Compound	Space group	Functional	Result	measured
rhombohedral CuF<sub>6</sub>	R-3	r2SCAN	maximum on-site magnetic moment 0.16 Bohr magnetons; net magnetization 0.14 T; spin polarization ratio at the Fermi energy (absolute value) 100 %; energy of the lowest non-ferromagnetic order relative to the ferromagnetic state 22 meV per magnetic atom	-
hexagonal TaPbSe<sub>2</sub>	P-6m2	r2SCAN	formation energy -0.7 eV atom⁻¹	-
Cs2CaBr4	I4/mmm	r2SCAN+rVV10	calculated density 3.68 g/cc; formation energy with respect to competing phases 7 meV per atom; cohesive energy per atom 3.58 eV atom⁻¹	-
monoclinic LuRb<sub>2</sub>Cl<sub>5</sub>	C2	PBE	average volume per atom 33 Å³/atom	-
monoclinic MoYCa<sub>2</sub>O<sub>6</sub>	P2<sub>1</sub>/c	r2SCAN+U	calculated density 4.63 g/cc; formation energy with respect to competing phases 30 meV per atom	-
monoclinic Fe<sub>3</sub>CoO<sub>6</sub>	Cm	r2SCAN	formation energy -1.5 eV atom⁻¹	-
SbAs	Imm2	r2SCAN+rVV10	calculated density 6.37 g/cc; cohesive energy per atom 2.93 eV atom⁻¹; D(E<sub>F</sub>) 0.06 per eV per atom	SbAs (hexagonal, R-3m): density = 6 g/cm³ (298 K)
tetragonal MgAl<sub>2</sub>S<sub>4</sub> (magnesium thioaluminate)	I-4	HSEsol	net magnetization 0.0 Bohr magnetons per atom	-
ferrotapiolite (ferrous tantalate)	-	r2SCAN+U	calculated density 8.15 g/cc; formation energy with respect to competing phases -58 meV per atom	density = 7.9 g/cm³ (tapiolite, 298 K)
beta-cobalt(II) pyroarsenate	C2/m	r2SCAN	calculated bandgap energy 1.8 eV	-
RuRh2Zn5	Pnma	r2SCAN+rVV10	net magnetization 0.0 Bohr magnetons per atom	-
tetragonal GdCa<sub>3</sub>Si<sub>8</sub>	P-4m2	r2SCAN	calculated density 3.42 g/cc; formation energy with respect to competing phases 22 meV per atom; cohesive energy per atom 4.42 eV atom⁻¹; D(E<sub>F</sub>) 0.25 per eV per atom	-